Calculated properties

[DFT (PBEsol)] ordered W₀.₅Mo₀.₅ (Pmm2, No. 25), +1.2% axial strain in the [010] direction (remark: doubtful): energy relative to the unstrained cell = 2.164 meV/atom
[MACE-MPA-0+D3(BJ) (machine-learned potential)] TiZrSr₂O₆ (Amm2, No. 38): volume = 13.5 Å³/atom
[DFT (PBEsol)] Re₂SeMoO₁₂ (P4mm, No. 99), keeping the Re₂WMoO₁₂ lattice: mean distance to the nearest neighbour = 1.798 Å, mean distance from the Se site to its 6 nearest neighbours = 1.953 Å
[DFT (PBEsol)] SnZrPb₂O₆ (I4mm, No. 107): volume = 14.1 Å³/atom
[DFT (PBEsol)] In₃PAsSb (P3m1, No. 156): lattice constant a = 4.355 Å, lattice constant c = 10.71 Å, density = 5.402 g/cm³, mean distance to the nearest neighbour = 2.626 Å
[GFN1-xTB (tight binding)] AlGaP2 (P-4m2): volume = 21.9 Å³/atom
[DFT (PBE)] PtPbSe₄, free-standing 2D crystal, keeping the SnPtSe₄ lattice: ionization energy = 5.24 eV
[WC] B2 MnPd (Pm-3m): density of states within about 0.4 eV of the Fermi level = 0.637 states/eV per atom
[DFT (PBEsol)] Co₂Zn₉Ca (P6/mmm, No. 191): density of states within about 0.4 eV of the Fermi level = 0.531 states/eV per atom
[MACE-MPA-0 (machine-learned potential)] MnCuCd2 (P4/mmm): volume = 17.2 Å³/atom
[DFT (r2SCAN)] Sr2MnO4 (I4/mmm), +2% uniaxial strain along [110]: mean transverse strain = -0.423 %
[DFT (r2SCAN)] Al₂Nb (I4/mmm, No. 139), at 9 GPa: volume = 15.3 Å³/atom
[DFT (PBE)] Ca3PbF8 (P4/mmm), +5.4% shear strain between [110] and [001]: hole mass (harmonic mean over directions) = 3.104 m_e, energy relative to the unstrained cell = 3.410 meV/atom, shear stress = 1.357 GPa
[DFT (PBEsol)] ordered Ga₀.₇₅Al₀.₂₅N (Pm, No. 6), (001) biaxial strain, ε = -0.75%: longest distance from Ga to its first shell of neighbours = 1.955 Å, strain normal to the (001) plane = 0.490 %
[rigid-ion Morse (force field)] pyrite-type tin dioxide, (111) biaxial strain, ε = -1%: energy relative to the unstrained cell = 3.088 meV/atom, mean in-plane stress, positive in tension = -4.533 GPa
[r2SCAN+rVV10] germanium selenide, free-standing 2D crystal, under an in-plane biaxial strain of +3%: electron affinity = 3.62 eV
[DFT (PBE)] IrCo2Si6 (P-3m1): density of states within about 0.2 eV of the Fermi level = 0.313 states/eV per atom
[DFT (PBEsol)] Ba2TiSnO6 (P4/mmm), -1.2% biaxial strain in the (001) plane: lattice constant a = 4.011 Å, lattice constant c = 8.152 Å, density = 6.803 g/cm³, mean distance to the nearest neighbour = 2.156 Å, shortest distance from O to its first shell of neighbours = 1.965 Å, longest distance from O to its first shell of neighbours = 2.111 Å
[rev-vdW-DF2] NbWS₂Te₂ (P3m1, No. 156), -1% axial strain in the [112̄0] direction: volume = 22.7 Å³/atom
[DFT (PBEsol)] AlGaAsSb (R3m, No. 160), ε = +1.5% along [0001], all other strain components zero: theoretical smallest direct gap = 0.313 eV
[DFT (r2SCAN)] Bi₂Ba₂O₅ (P2₁/c, No. 14), (001) biaxial strain, ε = -2.4%: longest distance from Bi to its first shell of neighbours = 2.492 Å, strain normal to the (001) plane = 2.389 %
[PBE+D3(BJ)] ReWS₄ (Cm, No. 8), (100) biaxial strain, ε = +1.5%: density of states within about 0.2 eV of the Fermi level = 0.477 states/eV per atom, energy relative to the unstrained cell = 4.625 meV/atom, mean in-plane stress, positive in tension = 2.744 GPa
[DFT (r2SCAN)] ordered Ta₀.₅Nb₀.₅P (Pm, No. 6): theoretical band gap = 0.00 eV
[PET-MAD-S 1.6 (machine-learned potential)] Zn₂BeS₂Se (Imm2, No. 44): shear modulus (Hill average) = 41.90 GPa, Young's modulus (Hill average) = 106.0 GPa, Poisson's ratio (Hill average) = 0.264, longitudinal speed of sound in a polycrystal = 5.587 km/s, transverse speed of sound in a polycrystal = 3.162 km/s, elastic Debye temperature = 394.6 K